Simulation summary

Li4Mn3Sn2O9 in P63cm was studied in r²SCAN+U, where its largest local moment equals 3.93 μ_B, its μ0M equals 0.00 T and its FM stabilisation energy against the most favourable competing order equals -185 meV per magnetic atom.

WFe2 in P63/mmc was studied in r2SCAN, where its largest local moment equals 2.66 μ_B, its μ0M equals 1.56 T, its absolute DOS spin polarization at EF equals 10 % and its FM stabilisation energy against the most favourable competing order equals 43 meV per magnetic atom.